transition-state theory on HSE06-D3(BJ)//r2SCAN+rVV10 with a ωB97M-V cluster correction predicts that the reaction GeH3CH3(g) → GeH2CH3* + H* (dissociative adsorption) at two bonded surface atoms (bare Si and bare Si) on otherwise H-covered Si(110) (1.25 nm² cell) (remark: r2SCAN+rVV10 missed its lab check on barriers) has a log10 of the rate constant of crossing the barrier in s⁻¹ (from the adsorbed state, 800 °C) of 10.1 and a log10 of the rate constant of crossing the barrier in s⁻¹ (from the adsorbed state, 1000 °C) of 10.4. transition-state theory on HSE06-D3(BJ)//r2SCAN+rVV10 predicts that the reaction SiHCl3(g) → SiHCl2* + Cl* (dissociative adsorption) at two neighbouring rebonded atoms at a step's foot (bare Ge and bare Ge) on otherwise H-passivated Si(001)-2×1 surface with rebonded SB steps (A = 4.73 nm² per surface cell) (remark: r2SCAN+rVV10 missed its lab check on barriers) has a log10 of the rate constant of crossing the barrier in s⁻¹ (from the adsorbed state, 800 °C) of 11.0 and a log10 of the rate constant of crossing the barrier in s⁻¹ (from the adsorbed state, 1000 °C) of 11.1. transition-state theory on rev-vdW-DF2//r2SCAN+rVV10 predicts that the reaction Zn-O-H* + Hf(NMe2)4 → Zn-O-Hf(NMe2)3* + HNMe2 (next cycle's ligand exchange; following O-H* + ZnMe2 → O-ZnMe* + CH4 and then O-ZnMe* + H2O → O-Zn(OH)* + CH4; the grafted Zn is bonded to one O and one OH of the surface) on hydroxylated α-cristobalite SiO2(101) with 4.9 single silanols per nm² (A = 1.63 nm² per surface cell) (remark: r2SCAN+rVV10 missed its lab check on barriers; a barrierless path may exist; a lower path may exist; the products lie above the transition state) has a log10 of the rate constant of crossing the barrier in s⁻¹ (from the adsorbed state, 100 °C) of 8.8, a log10 of the rate constant of crossing the barrier in s⁻¹ (from the adsorbed state, 200 °C) of 9.7, a log10 of the rate constant of crossing the barrier in s⁻¹ (from the adsorbed state, 300 °C) of 10.3 and a log10 of the rate constant of crossing the barrier in s⁻¹ (from the adsorbed state, 400 °C) of 10.7.